DFT results

1. otherwise clean Si(001)-2×1 with an in-plane strain of −1.5%, reaction Cl* + H* → HCl(g) (recombinative desorption) at the two atoms of one dimer (Si-Cl and Si-H), 2.29 nm² supercell: RPBE//r2SCAN+rVV10 (remark: r2SCAN+rVV10 missed its lab check on barriers; no saddle was found) activation energy barrier (Ea) 2.27 eV
2. a-SiO2, surface OH number density = 4.1 per nm², etch step (*O)3Si(OH) + HF(g) → (*O)3SiF + H2O(g) (HF replacing OH, with a neighbouring group of the surface as the proton's relay), Si site with initial Si–O bond lengths of 1.60, 1.63, 1.64 and 1.64 Å, cell area 1.45 nm²: rev-vdW-DF2//r2SCAN+rVV10 (remark: r2SCAN+rVV10 missed its lab check on barriers; one patch of a glass that a learned potential made; one site of one small amorphous model; the surface is metastable, as it has a lower form) ΔE‡ relative to the adsorbed state 1.40 eV, transition state energy with respect to the separated reactants 0.87 eV, reverse activation barrier relative to the adsorbed products 1.29 eV
3. otherwise H-passivated Si(001)-2×1 surface, reaction SiH2Cl* + H* → SiH2* + HCl(g) (elimination from an adsorbed fragment; the group's Cl leaves with the other site's H) at the two atoms of one dimer (Ge-SiH2Cl and Ge-H), 2.36 nm² supercell: ωB97M-V//r2SCAN+rVV10 (remark: not checked against measurements; a lower path may exist) Ea (relative to the path's starting point) 3.07 eV
4. clean GaAs(001)(2×4)-β2, reaction GaCl3(g) → GaCl2* + Cl* (dissociative adsorption) at the two atoms of one dimer (bare As and bare As), top-layer dimer, 2.55 nm² cell: rev-vdW-DF2//r2SCAN+rVV10 (remark: r2SCAN+rVV10 missed its lab check on barriers) transition-state energy relative to the adsorbed state 2.12 eV, ETS relative to separated reactants 0.70 eV, reverse reaction barrier 1.41 eV
5. amorphous Si3N4 film surface with NH2 and NH site densities of 4.3 and 4.3 nm⁻², respectively, reaction Mo(NMe2)4 → MoC8H24N4* (in which the surface's N-Si bond parts; Mo(NMe2)4 = tetrakis(dimethylamido)molybdenum), surface cell area 1.16 nm²: ωB97M-V//r2SCAN+rVV10 (remark: r2SCAN+rVV10 missed its lab check on barriers; a structure isn't fully relaxed; its edge-sharing tetrahedra may be unusually reactive; one patch of a glass that a learned potential made; the adsorbed and transition states count from slightly different forms of the surface; the slab has a lower form) ΔE‡ (from the adsorbed state) 1.42 eV